{"compound": "Si(100)-(2×1), with one H on each dimer atom", "system": "band of the Si-N stretch of N bonded to two C and Si (mixed with the motion of the slab's own bonds; one mode per cell) at the reacting site after the step Si-H* + Hf(NEtMe)4 → Si-NEtMe* + HfH(NEtMe)3, 1.2 nm² cell", "method": "DFT (PBEsol)", "remark": "not checked against measurements; the product may have lower forms", "integrated IR absorption intensity per cell, polarised along the surface normal [km/mol]": 8.0}
{"compound": "hydroxylated (101) face of α-cristobalite SiO2 with 4.9 OH nm⁻² present as single silanols", "system": "band of the antisymmetric N-C stretch of CH3 bonded to N (mixed with the rock of CH3 bonded to N; skeletal bend at HfH bonded to five C, N and O; one mode per cell) at the reacting site after the step O-Hf(C5H5)(NMe2)2* → O-HfH(C5H5)(NMe2)* + MeN=CH2 (earlier: HfCp(NMe2)3 binds at O-H and loses NMe2 as HNMe2), lateral cell size 1.6 nm²", "method": "DFT (PBEsol)", "remark": "not checked against measurements; the product may have lower forms; rough, from few k-points", "I_IR per cell (in-plane, x + y) [km/mol]": 1.5}